Calculations on Al$_{2}$Ge$_{5}$O$_{13}$ (#2) with r2SCAN+rVV10 yield a ΔH$_{f}$ of -2.21 eV atom⁻¹.
With r2SCANh, we obtain for ordered Mg$_{0.25}$Hg$_{0.75}$Te (#215) a ΔH$_{f}$ of -0.45 eV atom⁻¹.
With r2SCAN meta-GGA, we obtain for VAl$_{2}$CuN$_{4}$ (#31) a ΔH$_{f}$ of -1.02 eV atom⁻¹.
Calculations on K$_{15}$O$_{8}$ (#216) with r2SCAN meta-GGA yield a ΔH$_{f}$ of -1.13 eV atom⁻¹.
With r2SCAN meta-GGA, we obtain for SnGe9Si6 (F-43m) a ΔH$_{f}$ of 0.04 eV atom⁻¹.
With r2SCAN meta-GGA, we obtain for Ti$_{30}$N$_{31}$ (#156) a ΔH$_{f}$ of -1.89 eV atom⁻¹.
Calculations on ordered In$_{0.5}$Ga$_{0.5}$S (#160) with r2SCAN+rVV10 yield a ΔH$_{f}$ of -0.69 eV atom⁻¹.
Calculations on Sn$_{2}$ZnPd$_{3}$La$_{6}$ (#38) with r2SCAN meta-GGA yield a ΔH$_{f}$ of -0.73 eV atom⁻¹.
With r2SCAN meta-GGA, we obtain for Pt$_{2}$NiTe$_{3}$ (#12) a ΔH$_{f}$ of -0.22 eV atom⁻¹.
Calculations on MnCo (P4/nmm) with r2SCAN meta-GGA yield a ΔH$_{f}$ of -0.13 eV atom⁻¹.
With r2SCAN+rVV10, we obtain for NiTaCs$_{2}$As$_{2}$ (#115) a ΔH$_{f}$ of -0.48 eV atom⁻¹.
With r2SCAN meta-GGA, we obtain for CdIn3GeN5 (C2221) a ΔH$_{f}$ of -0.07 eV atom⁻¹.